First-principles data

orthorhombic Zr6RuZn5 (Cmmm)
functional: r2SCAN
Drude plasma energy ħΩ_p: 1.53 eV
root mean square (RMS) electron velocity on the Fermi surface: 2.77 ×10⁵ m/s
resistivity–mean free path product (ρλ): 62.8 ×10⁻¹⁶ Ω m²
lowest Drude plasma frequency: 1.29 eV
largest principal plasma frequency: 1.65 eV
resistivity–mean free path product along the best axis: 53.8 ×10⁻¹⁶ Ω m²

monoclinic C8H7FO2 (P21/c)
functional: r²SCAN+rVV10
distance between the nearest hydrogen and oxygen atoms: 1.01 Å
distance between the nearest carbon and hydrogen atoms: 1.08 Å
distance between the nearest carbon and oxygen atoms: 1.25 Å
distance between the nearest carbon and fluorine atoms: 1.35 Å
shortest C–C bond length: 1.38 Å

BaSbBr (P21/m)
functional: r²SCAN+rVV10
mean Bader charge on barium atoms: 1.40 e
mean Bader charge on antimony atoms: -0.59 e
mean Bader charge on bromine atoms: -0.81 e

cubic HfNbMn4 (F-43m)
functional: r2SCAN
Drude plasma energy ħΩ_p: 0.88 eV
root mean square (RMS) electron velocity on the Fermi surface: 1.12 ×10⁵ m/s
resistivity–mean free path product (ρλ): 78.1 ×10⁻¹⁶ Ω m²

triclinic MgCrV(PO4)2F2 (P-1)
functional: r²SCAN+U
E above hull: 39 meV atom⁻¹
density: 3.39 g/cm³

monoclinic Hf3Fe2Ga4 (C2/m)
functional: r2SCAN
density of states at the Fermi level with spin-orbit coupling: 0.39 per eV per atom

tetragonal LiNb8O10 (I41/amd)
functional: r2SCAN
ε1 at 633 nm: 9.6
ε″(633 nm): 4.5

tetragonal CaScAs (I4/mmm)
functional: r2SCAN
remark: metallic, and in good metals electrons carry most of the heat
bulk/shear modulus ratio: 1.46
P-wave velocity VP: 5.55 km/s
speed of sound (transverse waves): 3.32 km/s
average acoustic velocity: 3.67 km/s
T_Debye: 380 K
κph,min: 0.82 W m⁻¹ K⁻¹

Mg8Ir2Pt (Immm)
functional: r2SCAN
Ir-5d N(EF) per eV per Ir atom: 0.45
Pt-5d N(EF) per eV per Pt atom: 0.13

monoclinic La4Ir2Au5 (P2/m)
functional: r2SCAN
interband ε2 at 3 eV: 14
interband ε2 at 5 eV: 7.3

triclinic C20H11ClN2O2 (P-1)
functional: r²SCAN+rVV10 shifted to the HSE06 gap
principal refractive index at 589 nm (axis inclined 49° to c): 1.67
refractive index at 589 nm for light polarized at 37° to a: 2.04
refractive index at 589 nm for light polarized at 25° to b: 2.22

TlPd2S3 (R-3m)
functional: r²SCAN shifted to the HSE06 gap
calculated absorption onset relative to the band gap: 0.19 eV
photon energy at which the direct absorption coefficient reaches 10 μm⁻¹: 1.98 eV
α at 589 nm (direct transitions only): 34 per μm
theoretical maximum power conversion efficiency of a 0.5 μm thick solar cell from direct absorption: 24.5 %

tetragonal AlAsS4 (P-42c)
functional: r²SCAN+rVV10
mean Bader charge on aluminum atoms: 2.35 e
mean Bader charge on arsenic atoms: 1.17 e
mean Bader charge on sulfur atoms: -0.88 e

orthorhombic ZrIrZn (Cmcm)
functional: r2SCAN
density of states at the Fermi level with spin-orbit coupling: 0.37 per eV per atom
cohesive energy Ec including the spin-orbit interaction: 5.29 eV/atom

MgMnF6 (R-3)
functional: r²SCAN+U
number of electrons in occupied 3d states per Mn atom: 4.5
mean energy of the filled manganese 3d states measured from the valence band edge: -3.50 eV
number of electrons in occupied 2p states per F atom: 5.6
mean energy of the filled fluorine 2p states measured from the valence band edge: -1.99 eV

Ba3InSb3 (Pnma)
functional: r²SCAN+rVV10
E above hull: 0.0 meV atom⁻¹
atomisation energy per atom: 3.65 eV/atom
density: 5.43 g/cm³
formation energy with SOC: -1.125 eV/atom